Calculated properties

DD-RSH-CAM gives Se on W's site in WMoSe4 in Cmm2 an E(0/-) - E_VBM of 0.61 eV, an E_CBM - E(0/-) of 0.88 eV, an E(-/2-) - E_VBM of 1.45 eV and an E_CBM - E(-/2-) of 0.04 eV. DFT-r2SCAN gives a (001) slab of Lu2ZnO4 in C2/m, no. 12 (O-terminated, with Lu beneath) an E_surf of 0.94 J/m². DFT-HSE06 gives the (211) surface of Ir3Si7 in Im-3m (ending in 4 Si over 2 Si, from the bulk band edges) an ionization potential of 5.10 eV. DFT-r2SCAN gives the (100) surface of YbIrIn5 in P4/mmm (ending in 3 In over YbIrIn2) a work function of 4.37 eV.